1. TaBiO4 (space group I4_1/amd), (110) surface, 8.0 Å film: GGA-PBE electron affinity χ 4.37 eV
2. Al4WTi (space group Amm2): EAM (force field) (remark: without LO-TO splitting) top zone-centre optical mode 283 cm⁻¹
3. rock-salt ZnO (space group Fm-3m), (001) surface, 12.8 Å film: r²SCAN (remark: doubtful: it includes the strain energy of another functional's geometry) γ_surf 0.83 J/m²
4. Nb4CN3 (space group Cm): RPBE electronic DOS in a window of about ±0.4 eV centered on the Fermi energy 0.354 states/eV per atom
5. Al6MoNb (space group P4/mmm), V_Al^0 (next to 8 Al and 4 Nb), 32-atom cell: GGA-PBE average nearest-neighbor outward relaxation at the defect site -0.046 angstrom, largest host-atom relaxation distance 0.086 angstrom
6. HfTiO4 (space group I-4m2): GGA-PBE cell length a 3.919 angstrom, c-axis length 10.16 angstrom
7. Cd3SSeTe (space group P3m1), (11-20) surface, 6.5 Å film: revPBE electron affinity χ 3.59 eV
8. PtHfS2Se2 (space group Pm), Pt_Hf^0, 24-atom cell, from the pure elements: PBE+D3(BJ) ΔEf 3.38 eV
9. ZrVSi (space group P4/nmm), (100) surface, 11.1 Å film: GGA-PBE work function Φ 3.89 eV
10. VTiSi4 (space group P2/c), (010) surface, 16.9 Å film: r²SCAN electronic DOS in a window of about ±0.2 eV centered on the Fermi energy 0.597 states/eV per atom
11. Mg2H2O3 (space group P-3m1), F_O (6-fold site), 1 in 12: rev-vdW-DF2 (remark: doubtful) total spin magnetic moment of the cell 0.125 μB, maximum local spin moment 0.002 μB
12. Ti3NbO8 (space group P2/m), V_O^0 (site 2 of 4), 24-atom cell, from the pure elements: MACE-MPA-0 (machine-learned potential) ΔEf 5.06 eV
13. wurtzite InP, (10-10) surface, 3.6 Å film: GGA-PBE electron affinity χ 3.63 eV; vs measured: InP (F-43m): electron affinity = 4.38 eV (p-type)
14. Mo3NbAs4 (space group Pm), V_Mo^0 (site 3 of 3), under -1% of biaxial strain in the (001) plane (on the ordered crystal's own axes), 32-atom cell: GGA-PBEsol electronic DOS in a window of about ±0.4 eV centered on the Fermi energy 0.542 states/eV per atom
15. NiFe (space group R-3m), neutral Ni-on-Fe antisite, 32-atom cell: GGA-PBEsol average nearest-neighbor outward relaxation at the defect site -0.005 angstrom, largest host-atom relaxation distance 0.010 angstrom
16. In (space group Fm-3m), (001) surface, 21.6 Å film: GGA-PBE work function Φ 3.95 eV; vs measured: In (tetragonal, In type, I4/mmm): work function = 4.08 eV